YZr5 [Cm] by r²SCAN => lightness in the CIE L*a*b* color space 83, CIE a* 0.00, CIELAB b* 1, chroma C* 1
Sc4Cu3In [R-3m] by r²SCAN => interband imaginary permittivity ε″ at 0.5 eV 32, interband imaginary permittivity ε″ at 0.75 eV 12, interband imaginary permittivity ε″ at 1 eV 8.3, interband imaginary permittivity ε″ at 1.25 eV 11, interband imaginary permittivity ε″ at 1.5 eV 11, interband imaginary permittivity ε″ at 2 eV 11
KErIn2I6 [R3] by r2SCAN+rVV10 => effective hole mass parallel to the ab plane 0.94 mₑ, c-axis hole effective mass 3.3 mₑ
Pb2CuNpO6 [C2/m] by HSE => theoretical smallest direct band-gap energy E_g,dir 3.01 eV